Calculated properties

Crystal & Symmetry & System & Theory & E$_{vac}$ − E$_{VBM}$ [eV] \\
\hline
Na1 O6 Sr3 Ta1 & R$\bar{3}$c & (11$\bar{2}$0) facet, top layer 2 Sr, then 2 O, from the bulk band edges & HSE & 4.60 \\